Simulation summary

Within r2SCAN+rVV10, Ru₂Ag₃As₅ (No. 2) is found to have a volume of 17.5 Å³ per atom. Sr₂VO₄F (No. 15) was studied in r²SCAN, where its density equals 4.03 g/cm³, its energy above competing phases equals 26 meV/atom and its cohesive energy equals 5.89 eV/atom. Fe₇Te₂I₁₀ (No. 12) was studied in r2SCAN+U+rVV10, where its density equals 4.83 g/cm³ and its energy above competing phases equals 96 meV/atom. Within r²SCAN, ZrO₂ (No. 85) is found to have a shear modulus of 111 GPa and a Young's modulus of 284 GPa. In the lab, ZrO2 (monoclinic, P21/c) shows a shear modulus of 96.3 GPa (polycrystal, 298 K). In the lab, ZrO2 (phase not stated) shows a Young's modulus of 200 GPa. HfFeGe (P-62m) was studied in r²SCAN, where its volume equals 15.6 Å³ per atom. Within r²SCAN, CaCdVO₃Te (No. 1) is found to have a net moment of 0.00 μB per atom. Mg3ZrO5 (P-1) was studied in r²SCAN, where its net moment equals 0.00 μB per atom. BiGaZrO₅ (No. 9) was studied in r2SCAN+rVV10, where its volume equals 12.7 Å³ per atom. MnTiO₃F (No. 9) was studied in r2SCAN+U, where its net moment equals 0.67 μB per atom. Ni₂NbSi (No. 31) (without spin polarization) was studied in r²SCAN, where its energy of formation equals -0.53 eV per atom. Within r²SCAN, BaMgMoO₅ (No. 2) is found to have a density of 4.52 g/cm³, an energy above competing phases of 71 meV/atom and a cohesive energy of 5.69 eV/atom. Within PBEsol against the same mixture relaxed again, TaOs₂ (No. 141) (compare: mixture) is found to have an energy in PBEsol above the mixture of its competing phases of 14 meV per atom.